According to LDA (CP2K, on a learned potential's structure), a (11-24) grain boundary in Ru has a RA product of 0.714 fΩ m².
At the r²SCAN (our DFT code, on a learned potential's structure) level, a Σ3 (110) twist boundary in molybdenum with interstitial oxygen at position 1 shows a RA product of 1.168 fΩ m².
According to LDA (SIESTA, on a learned potential's structure, single-ζ), the Cu Σ3(111) grain boundary with S substituted at the loose site (2× supercell) has a RA product of 0.8149 fΩ m².
According to r²SCAN (CP2K, on a learned potential's structure, mesh ang: 28, transmission mesh ang: 130), a Σ9(221) grain boundary in Cu with C in hole 1 and C in hole 3 and C for its roomy atom and C for its tight atom has a RA product of 1.590 fΩ m².